Calculated properties

low-density amorphous InGaZnO$_4$ (5.24 g/cm³), In atom (bonded to 5 O; 3.59 Å from the defect) at an O vacancy holding two H (charge 0; as two H on metals; the missing O was bonded to 2 In and 2 Zn; nearest metals Zn at 2.1 Å, In at 2.2 Å, Zn at 2.6 Å, In at 3.2 Å and Ga at 3.4 Å) by HSE06 on r2SCAN geometries (remark: such values missed their lab check, which had only other elements; a learned potential made the glass; includes a lasting rearrangement of the glass) → C_Q(¹¹⁵In) -213 MHz
SO$_2$ adsorbed on α-cristobalite SiO$_2$(101) with 2.4 × 10¹⁴ OSiMe3 and 2.4 × 10¹⁴ OH per cm², coverage 0.61 per nm², reacted: CH3SO2 (with CH3 from the surface, on Si) by HSE06-D3//r2SCAN+rVV10 (remark: not checked against measurements; one of several forms of this termination; other products may be lower) → reactive adsorption energy from the gas (negative if exothermic) -1.36 eV
free-standing HfO$_2$(111) (cubic P-43m parent phase, thickness of 5 cation layers), with 1 HF taken up on each face per 44 Å² cell by r2SCAN+rVV10 (remark: not checked against measurements; the film left that phase as it relaxed, and what it became depends on the search; sensitive to the arrangement of H; the k-mesh can miss a band edge) → ionisation energy (mean of both faces) 7.67 eV, electron affinity E$_{vac}$ − E$_C$ (avg. of both sides) 2.64 eV, calculated band gap (counting any surface states) 5.03 eV
hexagonal elemental ruthenium (Ru) [P6$_3$/mmc], Si_Ru at the unstable stacking fault along the 1/3[1-100] slip path on (0001) by PBEsol on r2SCAN geometries (remark: not checked against measurements; the reference site may not be converged) → ΔE$_{seg}$ (site adjacent to the fault plane, nearest position, negative = segregation favored) -0.512 eV